Simulation summary

Crystal & Space group & Functional & Result \\
\hline
thallium barium lanthanum iodide (TlBaLaI6) & P312, trigonal & r²SCAN & net magnetization 0.00 μB per atom \\
calcium iron oxide (Ca2Fe3O8) & P-1, triclinic & r2SCAN+U & E_f -2.00 eV atom⁻¹ \\